Simulation summary

SrAuZn2Ga [I4mm], neutral Au-on-Zn antisite, 25-atom cell; optB88-vdW; electronic DOS in a window of about ±0.4 eV centered on the Fermi energy: 0.457 states/eV per atom